| Crystal | System | Functional | Remark | Hf 4f7/2 binding energy shift relative to the substrate peak [eV] | Hf 4f7/2 core-level shift from the substrate line (final-state part only) [eV] |
|---|---|---|---|---|---|
| bare monoclinic HfO2(001) | surface Hf atom (bonded to 4 O, and to 2 C of the adsorbate; 0.8 Å below the adsorbate-free surface's top heavy atom) beside intact adsorbed RuCp2, coverage 0.95 per nm² | r²SCAN ΔSCF on r²SCAN+rVV10 geometries | its lab check passed, but had no case like this; the surface is metastable, as it has a lower form; a bond of the surface opens; less sure, as electrons probably drifted into a level that the hole pulls down; less sure for a transition metal in a compound | 0.08 | -0.05 |